- MgTi4Co5 [R-3m], (10-14) surface: DFT-PBEsol workfunction 3.84 eV
- Y2Ir2Si (101) [No. 15]: DFT-r2SCAN workfunction 3.63 eV
- RbMg4Sn3 (102) [No. 123]: DFT-r2SCAN workfunction 3.70 eV
- Tm2NiSn6 (041) [No. 65], no spin: r2SCAN+rVV10 workfunction 4.08 eV